bromellite (BeO), -1% isotropic strain within the (10-10) plane by r²SCAN => lowest ω_opt(Γ) (< 0 if imaginary) 339.0 cm^-1, isotropic average of the lattice thermal conductivity tensor at 300 K 383.8 W m-1 K-1, in-plane (⊥ c) lattice thermal conductivity at 300 K 381.6 W m-1 K-1, lattice thermal conductivity in the c direction at 300 K 388.2 W m-1 K-1, mean κ_lat of the monoisotopic crystal at T = 300 K 392.8 W m-1 K-1 [experiment: unstrained BeO (P63mc): thermal conductivity 2.1 W/(cm K), or 210 W/(m K) (density 2.8 g/cm3), thermal conductivity 240 W/(m K) (298 K); unstrained BeO (bromellite, P63mc): thermal conductivity 370 W/(m K) (in the basal plane)]
perovskite AlCTi3, +1.2% isotropic strain within the (001) plane by HSE06 => lowest ω_opt(Γ) (< 0 if imaginary) 208.2 cm^-1
CdPb2As2 [R-3m] by r2SCAN+rVV10 => lowest ω_opt(Γ) (< 0 if imaginary) 43.01 cm^-1
Ag2HgI4 [P-42m] by r2SCAN+D3(BJ)-ATM => lowest ω_opt(Γ) (< 0 if imaginary) 21.59 cm^-1, mean clamped-ion dielectric constant 5.111, n_avg (long-wavelength limit, mean over directions) 2.261
MgP2O6 [C2/m] by r²SCAN => lowest ω_opt(Γ) (< 0 if imaginary) -311.6 cm^-1, mean clamped-ion dielectric constant 2.658, n_avg (long-wavelength limit, mean over directions) 1.630 [experiment: MgP2O6 (amorphous): refractive index 1.4974 (at 546.1 nm)]
Cd4SSeTe2 [P-42m], shear strain of +4.5% between the [001] and [100] directions by Stillinger-Weber (force field) => lowest ω_opt(Γ) (< 0 if imaginary) 78.14 cm^-1
Cs2F6NaW [Fm-3m] by PBEsol => lowest ω_opt(Γ) (< 0 if imaginary) 54.61 cm^-1
Ge3RhSr [I4mm], pressure: 10 GPa by r²SCAN => lowest ω_opt(Γ) (< 0 if imaginary) 113.2 cm^-1
chalcopyrite CuGaS2 by PET-OMat-S (machine-learned potential) => lowest ω_opt(Γ) (< 0 if imaginary) 75.89 cm^-1
AuBa2BrO2 [R-3m] by MACE-MPA-0 (machine-learned potential) => lowest ω_opt(Γ) (< 0 if imaginary) 35.20 cm^-1
Ba4SbCl5 [Immm], on the lattice of Ba4AsCl5 by PBEsol => lowest ω_opt(Γ) (< 0 if imaginary) 17.86 cm^-1
ordered Ga0.75Al0.25Sb [Amm2], under uniaxial strain of +2.4% in the [001] direction by PET-OMAD-S (machine-learned potential) => lowest ω_opt(Γ) (< 0 if imaginary) 43.03 cm^-1